Task: estimate the MACE-MPA-0 (machine-learned potential) result for Co10CuPd [P-6m2].
Answer: ΔHf 0.06 eV atom⁻¹